DFT results

LaYCo₂ (Amm2), neutral Y-on-La antisite defect, 28-atom cell by DFT (PBEsol) -> average outward breathing displacement of the defect's nearest neighbours -0.032 Å, largest atomic shift in the host crystal 0.084 Å
Fe₇PtNi₆ (P4/mmm), Fe-site Co (site 1 of 4), 7.14% Co by DFT (PBEsol) -> lattice parameter along the a axis 2.523 Å, c-axis length 24.63 Å, average distance from the dopant site to its 12 nearest neighbors 2.545 Å, ΔV/V (per-atom volumes) -0.230 %
Al₂InAs₃ (Cmc2₁) by DFT-LDA -> mean atomic volume 23.8 Å3/atom
Sr₂H₃B₅O₁₁ (C2), O-site F (site 6 of 6), 1 in 22 by r2SCAN+rVV10 -> calculated largest energy gap near the Fermi level 4.336 eV, calculated ε(lowest unoccupied) − ε(highest occupied) 0.516 eV
TaPtCuZn (F-43m), (110) surface, 4.3 Å film by DFT (PBEsol) -> γ_surf 1.91 J/m^2
V₅Ru₂ (C2/m) by PET-OMAD-S (machine-learned potential) -> ΔEf -0.31 eV/atom
disodium hexafluorotitanate (P3̄1m), neutral F vacancy, 27-atom cell, from the pure elements by DFT-LDA (remark: doubtful: it includes the strain energy of another functional's geometry) -> energy of formation 5.65 eV
ilmenite-type ZnSiO3 (R-3), (11-20) surface, 4.8 Å film by optB88-vdW (remark: doubtful: it includes the strain energy of another functional's geometry) -> γ_surf 1.51 J/m^2